Formula, Space group, Case, Method, Remark, Result
an N dangling bond (backed by two Al and one Ga) near the interface of SiO2 on the polar faces of Al0.25Ga0.75N, -, "0.8 Å into the Al0.25Ga0.75N from interface 2, the N face, (000-1), of Al0.25Ga0.75N against SiO2, total charge 0, reaction: N• + H2 → N-H + H", HSE06, one path at one site in one model; not checked against measurements, "barrier for the forward reaction 0.07 eV; Ea,rev 0.64 eV; energy change of the reaction (products minus reactants) -0.58 eV"
Zr-site vacancy in a freestanding monolayer of the 1T polytype of ZrSe₂, -, -, HSE06, one charge is never the lowest in HSE06 (negative U); such values missed their lab check, (+/2+) level relative to the valence band maximum 0.17 eV; (+/2+) level's depth below the conduction band minimum 1.03 eV; defect level ε(+2/+1) with respect to the vacuum level -6.01 eV; (0/+) level relative to the valence band maximum -0.22 eV; (0/+) level's depth below the conduction band minimum 1.43 eV; defect level ε(+1/0) with respect to the vacuum level -6.40 eV
Ti at the Σ9 symmetric tilt boundary with GB plane (221) and tilt axis [11̄0] in bcc Mo, -, "Mo substitutional site, 3.2 Å off the boundary plane, 1 solute/0.89 nm²", r2SCAN, this method missed its lab check, energy change on moving the solute from a substitutional site in bulk Mo to the segregation site 0.08 eV
Al-terminated CsCl-type NiAl(100) with one adsorbed Ta atom per cell, -, 131 Å² surface cell, r2SCAN, -, "d(Al–Ta), mean over bonds between added atoms and substrate 2.62 Å"
transition state in the aqueous cleavage of the Sn-O bond of Sn(OH)3-OSn(OH)3 (a cluster model of SnO2) by OH⁻, -, "4 further explicit waters, etchant at 1 mol/L, hydrolysis; at this point: Sn-O breaks", ωB97M-V/SMD//B3LYP-D4, -, Wiberg index of the scissile Sn–O bond to the leaving group 0.07; central Sn atomic charge (IAO) 1.93 e; IAO atomic charge on the departing O atom -0.88 e
cleavage of the Ge–H bond in the germanium cluster model GeH(GeH₃)F–H by HF in aqueous solution, -, "associative pathway, 3 additional explicit waters, etchant concentration 1 mol/L", r2SCAN-D4/SMD//B3LYP-D4, this method missed its lab check; ωB97M-V's barriers for Ge and SiGe are far above those from measured etch rates, Δ‡G at 25 °C (greatest increase from the reactants or any preceding local minimum) 105.3 kJ/mol; log10 of the per-bond transition state theory rate in s⁻¹ at 25 °C in 1 M etchant -5.7
TiN(100) (bare) versus OH-terminated a-SiO₂ at 4.1 per nm², -, "initial uptake of MoCl5 after the inhibitor pyrrole (100 Pa; a layer with a one-molecule gap in each cell wherever it stays), P_prec = 10 Pa", transition-state theory on rev-vdW-DF2//r2SCAN+rVV10 (no better than guessing on published processes), "this method missed its lab check on sticking probabilities; first steps on ideal surfaces, not a film's selectivity; one patch of a glass that a learned potential made; the slab has a lower form; this approach missed its lab check on selectivity; uptake on SiO2 is rough; uptake on TiN(100) may be too high", "lg of the uptake rate on TiN(100) relative to that on SiO₂, at 250 °C 2.0; lg of the uptake rate on TiN(100) relative to that on SiO₂, at 400 °C 2.4"
bare TiSi₂ (C54) (001), -, "reaction Hf(NMe2)4 → Hf(NMe2)3* + NMe2* (Hf(NMe2)4 = tetrakis(dimethylamido)hafnium) at a full inhibitor layer of butylphosphonic acid (bound by BuPO3H2 → PC4H10O3* + H*; 3.8 per nm²), A = 1.57 nm², P = 10 Pa", transition-state theory on r2SCAN+rVV10, "not checked against measurements; from a constrained structure, not a true saddle; other bonds change too; the slab has a lower form; the top may be a constrained point on the way into the layer; with estimated vibrations", "log10 of the net turnover frequency in s⁻¹ at 150 °C, neglecting competing reactions -21.3; log10 of the net turnover frequency in s⁻¹ at 250 °C, neglecting competing reactions -18.6; log10 of the net turnover frequency in s⁻¹ at 350 °C, neglecting competing reactions -16.7"
amorphous SiBCN with 8 at.% H (Si₂₈B₂₄N₅₄C₈H₁₀ model), -, "one CO2 molecule, guest stationary in the most stable position of one cell, its centre 3.12 Å from the nearest atom of the empty glass, nearest guest–host pair O–H at 2.53 Å", r2SCAN+rVV10, "the glass is a bond-switching model; for the intact gas, which may also react with the glass", "harmonic vibrational frequency of the guest's highest mode with the glass atoms frozen 2400 cm^-1; harmonic wavenumber ν̃ of the 2nd highest guest mode in a rigid glass matrix 1350 cm^-1; 3rd highest harmonic vibrational wavenumber of the guest in the rigid glass 630 cm^-1; ω_harm of the guest (4th highest mode, fixed host) 620 cm^-1; ω_harm of the guest (5th highest mode, fixed host) 120 cm^-1; ω_harm of the guest (6th highest mode, fixed host) 100 cm^-1"
5-layer stack of WS2 in AbA BcB CbC BaB AbA stacking, -, "bottom-up stacking notation, uppercase anions", optB86b-vdW, not checked against measurements, van der Waals gap between the facing atomic planes of layers 1 and 2 from the bottom 3.067 Å; van der Waals gap between the facing atomic planes of layers 2 and 3 from the bottom 3.074 Å; van der Waals gap between the facing atomic planes of layers 3 and 4 from the bottom 3.066 Å; van der Waals gap between the facing atomic planes of layers 4 and 5 from the bottom 3.075 Å
"Y,F-codoped polar orthorhombic ZrO₂ (Pca2₁) with Y on 12.5% of cation sites and F on 6.25% of anion sites", -, "σ = 0, Zr₂₈Y₄O₆₀F₄ SQS (one configuration), monodomain, direction 1 = longest axis, direction 3 = +P defined from the fluorite structure", r2SCAN+rVV10, not checked against measurements, elastic tensor component C11 359 GPa; elastic tensor component C22 366 GPa; elastic tensor component C33 359 GPa; elastic tensor component C23 126 GPa; elastic tensor component C13 112 GPa; elastic tensor component C12 142 GPa
trigonal LN, -, "Ta_Nb, Δμi = 0 for all elements, relative to the elemental phases", HSE06, a hybrid suits this metal reservoir poorly; not checked against measurements, "midgap formation energy -0.70 eV; ground-state defect charge for EF − EV = Eg/2 0.00 e; E_f(q = +4, EF = E_VBM) -5.33 eV; E_f(q = 0, EF = E_VBM) -0.70 eV"
decomposition of chemisorbed or physisorbed CH₃CHCHC(CH₃)O to surface-bound CH₃CCHC(CH₃)O and H on Al/Rh-terminated RhAl(110), -, -, harmonic transition-state theory on r2SCAN+rVV10//rev-vdW-DF2, the same calculation in rev-vdW-DF2 missed its lab check on barriers, "log10 k_fwd (s⁻¹) at 200 °C 6.5; log10 k_fwd (s⁻¹) at 300 °C 7.7; log10 k_fwd (s⁻¹) at 400 °C 8.6; log10 of the reverse rate coefficient in s⁻¹ per surface site at 300 °C, for unit coverages of the reacting species 7.6; log10 of the reactive sticking probability at 300 °C 0.0"
2H-aluminium nitride, -, "Si_Al–Ge_Al pair, energetically preferred configuration in each charge state", DD-r2SCAN, not checked against measurements, "lowest eigenvalue of the elastic dipole tensor in charge state -2, with the Fermi level at the VBM (positive for lattice expansion) 9.4 eV; intermediate principal value of the elastic dipole tensor (positive = expansive) for charge state -2, Fermi level at the VBM 15.9 eV; largest principal elastic dipole component, q = -2, Fermi level referenced to and set at the VBM (positive sign for lattice dilation) 23.3 eV"
O vacancy near the amorphous HfO₂/amorphous InGa₃Zn₂O₈ interface, -, "a-InGa₃Zn₂O₈ side of interface 1, d = 1.4 Å", HSE06, one site in one model; one charge is only metastable; includes a wider rearrangement of the stack; a lower structure may be missing; this method missed its lab check, "Et − Ev (+2/+1), a-InGa₃Zn₂O₈ 4.22 eV"
aqueous cleavage of the Si-O bond of Si(OH)3-OCH3 (a cluster model of deposited SiO2) by acid hydrolysis with H3O⁺, -, "associative pathway, 3 additional explicit waters, etchant concentration 1 mol/L", ωB97M-V/SMD//B3LYP-D4, "this method missed its lab check; probably too high, as the hydronium must stay beside the bond", "free energy of the pre-reaction complex with respect to the isolated reactants at 25 °C 26.1 kJ/mol; ΔG‡(TS1) vs. separated reactants (Si–O formation + H transfer, 25 °C) 67.1 kJ/mol; free energy ΔG of the reaction intermediate referenced to infinitely separated reactants (adduct, 25 °C) 55.6 kJ/mol; ΔG_TS2 (Si-O breaking + H transfer, T = 25 °C, relative to the free reactants) 64.6 kJ/mol; G_rel of the product complex (25 °C, reference: infinitely separated reactants) 27.8 kJ/mol"
Ru(MeCp)2 adsorbed on Ru(0001), -, -, r2SCAN+rVV10//rev-vdW-DF2, the same calculation in rev-vdW-DF2 missed its lab check, "E_ads (negative if bound) -1.64 eV; E_f [reference phases: Ru(s), CH₄(g), H₂(g)] 12.80 eV"
zinc-blende GeSi, F-43m, Sb on Si's site, HSE06, -, "nearest-neighbour Sb–Ge distance, charge state +1 2.58 Å; magnitude of the Sb displacement from its lattice site for defect charge +1 0.03 Å"
hydroxyl-covered (0001) face of alpha-Al₂O₃ with 15.3 bridged OH groups/nm², -, "band of the antisymmetric Mo-F stretch of F bonded to Mo (4 modes per cell) at the reacting site before the step O-MoF5* + H2O → O-MoF4(OH)* + HF (earlier: MoF6 binds at O-H and loses F as HF), in-plane cell area of 1.4 nm²", r2SCAN+rVV10, -, "average length of the stretching bonds 1.882 Å; k∥ (Cartesian, interatomic, along the bond) 18.7 eV/Å²"
gas-phase reaction Ta(NtBu)(NMe2)3 + HF → Ta(NtBu)F(NMe2)2 + HNMe2, -, -, PBE0-D3(BJ), not checked against measurements, "heat of reaction at 298 K (ΔH, negative if exothermic) -85.9 kJ/mol; entropy of reaction at 298 K and 1 bar 39 J/(mol K)"
gaseous Zn(tBu)2, -, name: bis(tert-butyl)zinc, ωB97M-V//ωB97X-D3(BJ), -, vertical ionisation energy (VIE) 7.84 eV
HfCp2Cl2 adsorbed on bare Cu2O(111), -, "non-dissociative adsorption, θ = 0.81 nm⁻²", r2SCAN+rVV10, "partly dissociated, with a bond stretched by over 18%", shortest adsorbate–surface Cl–Cu distance 2.14 Å; shortest adsorbate–surface Hf–O distance 2.06 Å; largest Hf-Cl bond length change upon adsorption 0.442 Å; largest Hf-C bond length change upon adsorption 0.104 Å; largest C-C bond length change upon adsorption -0.015 Å
diamond cubic Si, Fd-3m, "interstitial Pt, in its lowest form at each charge", DD-r2SCAN, -, "lowest eigenvalue of the elastic dipole tensor in charge state +1, with the Fermi level at the VBM (positive for lattice expansion) 6.3 eV; intermediate principal value of the elastic dipole tensor (positive = expansive) for charge state +1, Fermi level at the VBM 9.3 eV; largest principal elastic dipole component, q = +1, Fermi level referenced to and set at the VBM (positive sign for lattice dilation) 11.8 eV"
a-InGaZnO₄ (6.9 OH/nm²), -, "surface O atom (bonded to H and Zn, and to Al of the adsorbate; donating an H bond to O; 1.3 Å below the adsorbate-free surface's top heavy atom) beside reacted AlMe3 (split into C2H6Al (on O) and CH3 (on Ga)), adsorbate coverage of 0.86 per nm²", r2SCAN on r2SCAN+rVV10 geometries, "one small patch, and a learned potential made the glass; the surface is metastable, as it has a lower form; other products may be lower", "net Bader charge of the oxygen atom in the ground state -1.44 e; final-state partial charge on O from Bader analysis, including the charge of the core hole -0.94 e"